DFT results

scalar-relativistic r2SCAN gives the F–Ta pair (neutral atoms, isolated) (lowest electronic state found, spin-unrestricted) (remark: spin-contaminated, so the true ground state's may differ) a net number of unpaired spins at a separation of 1.5 Å of 0.00.

scalar-relativistic r2SCAN predicts that the F–Cl pair (neutral atoms, isolated) (lowest electronic state found, spin-unrestricted) has a net number of unpaired spins at a separation of 0.1 Å of 2, a net number of unpaired spins at a separation of 0.125 Å of 2, a net number of unpaired spins at a separation of 0.15 Å of 2, a net number of unpaired spins at a separation of 0.2 Å of 2, a net number of unpaired spins at a separation of 0.25 Å of 2 and a net number of unpaired spins at a separation of 0.3 Å of 2.

scalar-relativistic r2SCAN predicts that the Ca–Te pair (neutral atoms, isolated) (lowest electronic state found, spin-unrestricted) has a net number of unpaired spins at a separation of 2 Å of 0.00, a net number of unpaired spins at a separation of 2.2 Å of 0.00 and a net number of unpaired spins at a separation of 2.4 Å of 0.00.

scalar-relativistic Hartree-Fock gives the Be–As pair (neutral atoms, isolated) (lowest electronic state found, spin-unrestricted) (remark: unlike r2SCAN's) a net number of unpaired spins at a separation of 1.6 Å of 3 and a net number of unpaired spins at a separation of 1.8 Å of 3.

scalar-relativistic PBE0 predicts that the Mg–La pair (neutral atoms, isolated) (lowest electronic state found, spin-unrestricted) (remark: unlike r2SCAN's) has a net number of unpaired spins at a separation of 0.7 Å of 3, a net number of unpaired spins at a separation of 1.2 Å of 3 and a net number of unpaired spins at a separation of 1.6 Å of 1.

scalar-relativistic r2SCAN gives the H–Sn pair (neutral atoms, isolated) (lowest electronic state found, spin-unrestricted) a net number of unpaired spins at a separation of 0.25 Å of 3, a net number of unpaired spins at a separation of 0.3 Å of 3, a net number of unpaired spins at a separation of 0.35 Å of 3, a net number of unpaired spins at a separation of 0.4 Å of 3, a net number of unpaired spins at a separation of 0.45 Å of 3 and a net number of unpaired spins at a separation of 0.5 Å of 3.

scalar-relativistic Hartree-Fock gives the N–Pt pair (neutral atoms, isolated) (lowest electronic state found, spin-unrestricted) (remark: unlike r2SCAN's) a net number of unpaired spins at a separation of 1.5 Å of 3.

scalar-relativistic r2SCAN predicts that the Na–Ga pair (neutral atoms, isolated) (lowest electronic state found, spin-unrestricted) has a net number of unpaired spins at a separation of 0.15 Å of 0.00, a net number of unpaired spins at a separation of 0.2 Å of 0.00, a net number of unpaired spins at a separation of 0.25 Å of 2, a net number of unpaired spins at a separation of 0.3 Å of 2, a net number of unpaired spins at a separation of 0.35 Å of 2 and a net number of unpaired spins at a separation of 0.4 Å of 2.

scalar-relativistic r2SCAN predicts that an isolated pair of neutral N and Hg atoms (lowest electronic state found, spin-unrestricted) has a net number of unpaired spins at a separation of 0.5 Å of 1, a net number of unpaired spins at a separation of 0.6 Å of 1, a net number of unpaired spins at a separation of 0.7 Å of 1, a net number of unpaired spins at a separation of 0.8 Å of 1, a net number of unpaired spins at a separation of 0.9 Å of 1 and a net number of unpaired spins at a separation of 1 Å of 1.

scalar-relativistic ωB97M-V gives the Hf–Ta pair (neutral atoms, isolated) (lowest electronic state found, spin-unrestricted) (remark: unlike r2SCAN's) a net number of unpaired spins at a separation of 1.8 Å of 3.

scalar-relativistic CCSD(T) gives the Ne–Ru pair (neutral atoms, isolated) (lowest electronic state found, spin-unrestricted) (remark: unlike r2SCAN's) a net number of unpaired spins at a separation of 0.25 Å of 0.00.

scalar-relativistic PBE0 predicts that the Cr–Hf pair (neutral atoms, isolated) (lowest electronic state found, spin-unrestricted) (remark: unlike r2SCAN's) has a net number of unpaired spins at a separation of 0.35 Å of 0.00 and a net number of unpaired spins at a separation of 1.4 Å of 2.